DFT results

Calculations on MnAg9Au2 (#123) with revTPSS yield an E_form of 0.01 eV per atom. Calculations on Ag2LiSbTe4 (I-42m) with BEEF-vdW yield an E_form of -0.19 eV per atom. Calculations on SnCu3O4 (Pc) with DFT-LDA (remark: doubtful: it includes the strain energy of another functional's geometry) yield an E_form of -0.89 eV per atom. With HSE06 hybrid DFT, we obtain for MoZn12 (Im-3) (remark: doubtful: it includes the strain energy of another functional's geometry) an E_form of 0.12 eV per atom.